As2O3 [C2] by r2SCAN+rVV10 → computed smallest direct gap 4.280 eV [experiment: As2O3 (monoclinic, P21/c): band gap = 4.0 eV]